Calculated properties

Formula & Symmetry & Case & Method & Remark & Result \\
\hline
second activated complex formed as HF breaks the Si–N bond of Si(NHSiH3)2(OH)–NHSiH3 (a cluster mimicking silicon nitride) in aqueous medium & - & 3 further explicit waters, etchant at 1 mol/L, associative path; at this point: Si-N breaks & B3LYP-D4/C-PCM & - & Si(central)–N(leaving) bond length 2.560 Å; imaginary frequency magnitude 114 cm^-1 \\
initially bare TiN(100) after substitution of 11.2 N/nm² by O & - & 0.71 nm² cell & rev-vdW-DF2//r2SCAN+rVV10 & the slab may be too thin & work function Φ 2.86 eV; work function change upon surface modification -0.33 eV \\
a-Al2O3 with OH coverage of 7.2 nm⁻² & - & surface Al atom (bonded to 4 O, and to F of the adsorbate; 2.4 Å below the adsorbate-free surface's top heavy atom) beside intact adsorbed MoF6, coverage 0.90 per nm² & r2SCAN ΔSCF on r2SCAN+rVV10 geometries & its lab check passed, but had no case like this; one small patch, and a learned potential made the glass; the surface is metastable, as it has a lower form; includes a rearrangement of the slab; its calibration, in a metal, may not carry over; at best metastable, as a reacted form is lower; a bond of the surface opens & binding energy Eb of the aluminum 2p3/2 level with respect to the vacuum level of the surface without adsorbates (calibrated to one measured line) 80.20 eV \\
CuAl & C2/m & (001) surface, outer planes as cut: AlCu/Al/Cu/Cu at depths of 0.0/0.1/1.3/1.4 Å, axes: 12.1 × 4.1 × 6.9 Å & r2SCAN+rVV10//rev-vdW-DF2 & not checked against measurements & work function 3.99 eV \\
neutral B atom interacting with a neutral Ge atom in vacuum & - & lowest electronic state found, classical scattering by the repulsive part of the potential, B striking Ge at rest, by laboratory energy & scalar-relativistic r2SCAN & not checked against measurements & nuclear stopping cross section at 115 eV 53.4 eV Å²; nuclear stopping cross section at 345 eV 85.8 eV Å²; nuclear stopping cross section at 1149 eV 130 eV Å²; nuclear stopping cross section at 3447 eV 155 eV Å² \\
orthorhombic-phase (100) Hf0.5Zr0.5O2 on top of a-SiO2 & - & O atom (bonded to 2 Si at 1.62 to 1.63 Å with an angle of 143°; 5.2 Å from the defect's centre; 4.5 Å into the amorphous SiO2 from the interface) at an O vacancy (charge 0; 4.6 Å into the amorphous SiO2 from the interface) in a stack & PBEsol ΔSCF on HSE06 geometries & atoms' shifts narrowly missed their lab check; one small model of the interface; the alloy is an ordered stand-in; includes this model's interface dipole & core-level O 1s binding-energy shift (relative to the mean line inside the orthorhombic Hf0.5Zr0.5O2 without the defect) 1.68 eV; initial-state part of the O 1s shift (relative to the mean line inside the orthorhombic Hf0.5Zr0.5O2 without the defect) 0.08 eV; screening part of the O 1s XPS chemical shift, measured from the mean line position within the orthorhombic Hf0.5Zr0.5O2 with the defect absent 1.60 eV \\
barium-doped ZrO2 in the polar Pca2_1 phase, Ba on 3.12% of cation sites with compensating V_O on 1.56% of O sites & - & (111) film at -2% biaxial strain, one quasi-random Zr31BaO63 cell, uniform polarization reversal with oxygen crossing the cation planes, through Pbcm & r2SCAN+rVV10 & - & mean anion shift relative to the cation sublattice 0.631 Å; anion effective charge Z_eff averaged over its displacement -2.03 e \\
bare (111) face of copper & - & reaction RuO4 → RuO3* + O* at a full inhibitor layer of (dimethylamino)dimethyl(octyl)silane (bound by SiMe2(nOct)(NMe2) → SiC12H28N* + ½ H2; 1.3 per nm²), less one molecule per cell,, 1.48 nm² cell, gas at 10 Pa & transition-state theory on r2SCAN+rVV10 & not checked against measurements; the product can fall back, so it assumes a further step that takes 1 s; with estimated vibrations & log10 of the site-normalised net rate (s⁻¹) at 150 °C, parallel reactions not considered -5.8; log10 of the site-normalised net rate (s⁻¹) at 250 °C, parallel reactions not considered -4.5; log10 of the site-normalised net rate (s⁻¹) at 350 °C, parallel reactions not considered -3.7 \\